## amorphous TiSi2O6, one NH3 molecule, at one cell's bottleneck, in a ring of 5 Ti, 7 Si and 12 O atoms, centred 1.95 Å from the nearest atom of the undisturbed glass, closest contact H to O 2.20 Å
rev-vdW-DF2 on r2SCAN+rVV10 geometries results
remark: not checked against measurements; a learned potential made the glass; a lower path may be missing
overall permeation barrier along the optimal minimum-energy path (MEP) through the glass, referenced to the isolated gas species: 0.17 eV
diffusion activation energy E_D (maximum along the most favourable pathway through the glass, measured from the most stable site): 1.35 eV

## Ta2C (#164), Ir_Ta, Δμ_i ≤ 0 and vacancy E_f ≥ 0 as the only bounds on the rich limits, no limits from other compounds
r2SCAN results
remark: not checked against measurements
heat of solution of bulk iridium at the Ta-rich limit: 2.03 eV
heat of solution of bulk iridium at the C-rich limit: 0.94 eV